First-principles data

Compound & Symmetry & Case & Method & Remark & Result & measured \\
\hline
Ti$_7$V intermetallic & No. 187 & - & PBE & doubtful: it includes the strain energy of another functional's geometry & formation energy per atom 0.07 eV per atom & - \\
manganese rhodium cobalt germanide (Mn$_2$RhCoGe$_2$) & No. 187 & - & PET-OMat-S (machine-learned potential) & - & compression modulus 135 GPa & - \\
NiAgCu$_2$ intermetallic & No. 160 & +1% [0001] uniaxial strain & PBE & - & average strain perpendicular to the loading direction -0.263 % & - \\
B1 SrSe & - & - & r²SCAN & - & melting temperature T$_m$ 2444 K & melting point 1873 K (phase diagram) \\